DFT results

C$_{16}$H$_{20}$CaO$_{12}$P$_{2}$ [P$\bar{1}$] / r2SCAN+rVV10 / effective hole mass at 3 degrees from the direction perpendicular to the a–c plane: 5.8 m_0 / c-axis hole mass m$_{h}$,c: 11 m_0 / m$_{h}$* (⊥ bc plane): 48 m_0
NaSr$_{2}$LaSe$_{4}$ [P2/m] / r2SCAN+rVV10 / effective mass of holes at an angle of 5° to [101]: 0.90 m_0 / hole effective mass along b: 1.4 m_0 / effective mass of holes at an angle of 5° to [10$\bar{1}$]: 1.9 m_0